Computed values

| Compound | Case | Theory | Remark | Result |
|---|---|---|---|---|
| heterobilayer with GaSe-structured GaTe on top of polar α-In$_2$Se$_3$ | 1×1 on 1×1 cells, the polar layer strained to fit, the polar layer's dipole away from GaSe-type GaTe, which lies on its sixfold side | optB86b-vdW | not checked against measurements | E$_v$ vs. top-surface vacuum level -5.286 eV; E$_{CBM}$ − E$_{vac}$ (top side) -5.099 eV |
| wurtzite GaN with Mg on 25% of the cation sites and Zr on 25% of the cation sites | stress-free, one quasi-random Ga24Mg12Zr12N48 cell | r²SCAN | the same calculation in r2SCAN+rVV10 missed its lab check | ordinary component of the high-frequency dielectric tensor, E ⊥ c 5.78; high-frequency dielectric constant parallel to the c axis 5.96 |